{"compound": "noncentrosymmetric orthorhombic Pca2₁ polymorph of HfO2", "system": "(111) film, εxx = εyy = +1%", "method": "r2SCAN+rVV10", "crystallographic density [g/cc]": 10.436, "effective IR-active phonon frequency [1/cm]": 302}
{"compound": "polar orthorhombic (Pca21) HfO2 with Ce on 12.5% of the cation sites, with the dopants filling adjacent cation planes in turn, normal to the polar phase's b axis", "system": "stress-free, Hf28Ce4O64 cell", "method": "r2SCAN+rVV10", "crystallographic density [g/cc]": 10.009, "effective IR-active phonon frequency [1/cm]": 289}
{"compound": "polar orthorhombic (Pca21) ZrO2 with Al on 6.25% of the cation sites and compensating vacancies on 1.56% of the O sites", "system": "(001) film at -2% biaxial strain, one quasi-random Zr30Al2O63 cell", "method": "r2SCAN+rVV10", "crystallographic density [g/cc]": 6.035, "effective IR-active phonon frequency [1/cm]": 296}
{"compound": "tetragonal (P42/nmc) HfO2 with La on 6.25% of the cation sites and compensating vacancies on 1.56% of the O sites", "system": "clamped to the polar phase's (111) plane at -2% biaxial strain, in its own lowest orientation, one quasi-random Hf30La2O63 cell", "method": "r2SCAN+rVV10", "remark": "the tetragonal cell is distorted, and is tetragonal only on average", "crystallographic density [g/cc]": 10.344, "effective IR-active phonon frequency [1/cm]": 238}